compound & symmetry & theory & density of states within about 0.2 eV of the Fermi level [states/eV per atom] \\
\hline
hexagonal Pd5Ca & P6/mmm & PW91 & 0.933 \\